Computed values

| crystal | method | remark | segregation energy from the same defect in bulk TaN (negative if bound) [eV] |
|---|---|---|---|
| diffusion of the Ta vacancy along the Σ7 (21-30) twin boundary in WC-type TaN | RPBE | not checked against measurements | 0.04 |